DFT results

Formula  Case  Method  Remark  Result
Mn replacing Ni at the Σ3 (111)[1-10] symmetrical tilt grain boundary in C1 NiSi2  A = 0.88 nm² per solute  RPBE  not checked against measurements  segregation energy from a substitutional site in bulk NiSi2 (negative if bound) (most stable site) 1.35 eV
As on a Si site at the Si-terminated NiSi2(111)/O-terminated α-quartz SiO2(0001) coincidence interface  solute in place of Si, 2.2 Å away from the interface plane, areal density one solute per 0.88 nm², 7:4 cell matching, rotation angle 19.1°, SiO2 in-plane strains of 2.4% and 2.4%  DFT-r2SCAN  not checked against measurements; an idealized interface, with no sites tried inside the SiO2; the partner has distorted  segregation energy from a substitutional site in bulk NiSi2 (negative if bound) -0.78 eV